Calculated properties

We ran r2SCAN+rVV10 on AlBr8Ta (Cmcm, #63) and found that its density is 4.43 g/cm³, its energy above competing phases is 6 meV/atom and its cohesive energy is 3.52 eV/atom.
We ran r2SCAN+rVV10 on C2MnS4Ta4 (P2/m, #10) and found that its shear modulus is 80 GPa and its Young's modulus is 199 GPa.
When HfMoC2 (R3m) is calculated with the RPA on formation and cohesion (on r2SCAN's orbitals), the formation energy by the RPA is -0.54 eV per atom and the cohesive energy by the RPA is 7.26 eV per atom.
We ran r2SCAN meta-GGA on the (01-15) Hf2N2Zr surface (R-3m, #166) (remark: on (01−15), next to Hf) and found that its barrier to splitting adsorbed H2 in r2SCAN is 0.15 eV, its energy of H2's fragments side by side in r2SCAN is -1.19 eV and its transition-state energy for splitting H2 in r2SCAN is -0.03 eV.
When Mo2O9Zn3 (P21/m, #11) is calculated with a fit to the RPA's screening (on r2SCAN's bands), the inverse range of the screening is 1.32 Å⁻¹.
We ran r2SCAN meta-GGA on Co4TiZr (F-43m, #216) and found that its calculated band gap is 0.0 eV.
We ran r2SCAN meta-GGA on IrSiTi (Pnma, #62) and found that its magnetic moment is 0.0 μB/atom.
When the (11-21) Mn2RhTi3 surface (P-3m1, #164) is calculated with r2SCAN meta-GGA, the surface energy is 2.2 J/m2.
When NiPt2 (I4/mmm, #139) is calculated with r2SCAN meta-GGA, the largest atomic moment is 1.08 μB, the magnetisation is 0.47 T, the size of the spin polarisation at Fermi level is 50 % and the lead of parallel spins over the best other order is 10 meV per magnetic atom.
When Zr2TcIn (P4/mmm) is calculated with r2SCAN+rVV10, the volume is 20 Å³/atom.
We ran r2SCAN+D4 on F2O3Te2 (P-1, #2) and found that its formation energy is -1.5 eV/atom.
We ran r2SCAN meta-GGA on Ru5Tc2W (Amm2, #38) and found that its formation energy is -0.1 eV/atom.
When neutral V_O in Bi3O14Ru4Y (R-3m, #166) is calculated with r2SCAN meta-GGA, the change of the net moment by a vacancy is -0.36 μB.
When stannite CuInS4Zn2 is calculated with r2SCAN meta-GGA, the calculated least direct gap is 1.19 eV.
When AsReTa (Pnma, #62) is calculated with r2SCAN meta-GGA, the shear modulus is 72 GPa and the Young's modulus is 196 GPa.
When Cu2MoO7Se (P21/c, #14) is calculated with r2SCAN+U+rVV10, the bulk modulus is 64 GPa.
We ran r2SCAN+U on Rb2ZrV2O8 (P-3) and found that its formation energy is -2.7 eV/atom.
We ran r2SCAN meta-GGA on CuHg2InS4 (I-4, #82) and found that its density is 6.25 g/cm³, its energy above competing phases is 9 meV/atom and its cohesive energy is 2.81 eV/atom.
We ran r2SCAN+U on the (011) BiCoO3 surface (Pnma, #62) (remark: with the H2O split) and found that its adsorption energy of H2O on a metal or metalloid ion is -1.22 eV and its adsorption energy of H2O on a metal or metalloid ion less that of NH3 is -0.31 eV.
We ran RPBE on In2MgNd3 (P-3m1, #164) and found that its adsorption energy of H by RPBE is -0.80 eV.
When neutral V_Zr in O6Pb2TiZr (I4mm, #107) is calculated with r2SCAN meta-GGA, the change of the net moment by a vacancy is 2 μB.
We ran r2SCAN meta-GGA on interstitial C in Ca2ScO3 (Immm) and found that its binding energy of one added C atom is -2.71 eV, its volume that one added C atom takes up is 16.5 Å³ and its change of the cell's net moment with one C atom added is 0.00 μB.
When O13P3V3Zn (P21, #4) is calculated with r2SCAN+U (remark: the magnetic order is undecided), the magnetic moment is 0.3 μB/atom.
We ran G0W0@r2SCAN on Ba3Sc(BO3)3 (R-3) (start: r²SCAN) and found that its least direct gap by G0W0 from r2SCAN is 7.61 eV and its excess of the least direct gap over the band gap by G0W0 from r2SCAN is 0.06 eV.